Simulation summary

## BaPbUCoO6 [F-43m]
PBEsol+U results
remark: doubtful: the cell and its end members may not have kept one structure
energy of mixing from Ba2UCoO6 and Pb2UCoO6 in the Fm-3m structure: 1.188 meV/atom